Sn4Cu2Ni (space group C2/m, no. 12), (010) surface plane, film 8.2 angstroms in thickness by HSE12 (remark: doubtful: it includes the strain energy of another functional's geometry) => surface energy per unit area 0.89 J/m²
RuZr5 (space group P4/mmm, no. 123) by r²SCAN => a-axis lattice constant 3.266 Å, c lattice constant 11.95 Å, density 7.261 g/cm³, average nearest-neighbor distance 2.993 Å, shortest nearest-neighbor distance 2.819 Å
Al3In4As2Sb5 (space group Cm, no. 8), Sn dopant on an Al site (SnAl) (next to 4 Sb), sublattice concentration 1/9 by r²SCAN => a-axis lattice constant 7.713 Å, unit-cell parameter b 4.454 Å, c lattice constant 25.54 Å, average distance from the impurity site to the 4 nearest atoms 2.878 Å, ΔV_atom/V_atom 1.387 %
Ti3Pt4Si4 (space group C2/m), neutral Pt vacancy, 33-atom cell, from the pure elements by rMS-RPBEl (remark: doubtful: it includes the strain energy of another functional's geometry) => energy of formation 2.22 eV
ScIn2CrS6 (space group R3) by PBEsol => calculated widest band gap in the vicinity of the Fermi level 1.010 eV, calculated HOMO-LUMO gap 1.010 eV
MgY2ScC (space group P4/mmm), neutral Y vacancy, 30-atom cell, from the pure elements by PBEsol => energy of formation 3.51 eV
PtSe (space group P42/m, no. 84), neutral Pt self-interstitial (Pt_i), 32-atom supercell, Pt-rich conditions by WC (remark: doubtful: it includes the strain energy of another functional's geometry) => energy of formation 2.79 eV
Cd3Pb4S7 (space group Cm, no. 8), neutral Cd monovacancy (VCd) (site 3 of 3), relative to the pure elements, supercell of 42 atoms by r²SCAN => energy of formation 2.62 eV
InTi2N MAX phase, Ca dopant on a Ti site (CaTi), sublattice concentration 1/16 by HSE06 => electronic density of states near the Fermi level (within about 0.4 eV) 0.369 states/eV per atom
Pd3Pt4Sb (space group I4/mmm, no. 139) by PET-OMat-S (machine-learned potential) => min. optical phonon freq. at Γ (imag. as negative) 64.48 cm-1
LiNaO2 (space group P63/mmc, no. 194), (11-20) surface plane, film 4.9 angstroms in thickness by HSE06 => calculated direct gap Eg,dir 3.531 eV
Sc5Sb4Se (space group Immm, no. 71) by PBEsol => cell volume per atom 23.5 Å^3/atom